aqueous-phase [Hf(SO₃)(OH)₂(H₂O)₃] (pentagonal bipyramidal, singlet, ligand bound by 2 O; ligand, in any protonation state: sulfite) was studied in ωB97M-V/SMD//B3LYP-D4 with no outer waters, where its lowest Wiberg bond order from Hf to the ligand's O equals 0.49, its highest Wiberg bond order from Hf to the ligand's O equals 0.50, its lowest Wiberg bond order from Hf to hydroxide equals 0.76, its highest Wiberg bond order from Hf to hydroxide equals 0.87, its lowest Wiberg bond order from Hf to water equals 0.30 and its highest Wiberg bond order from Hf to water equals 0.36.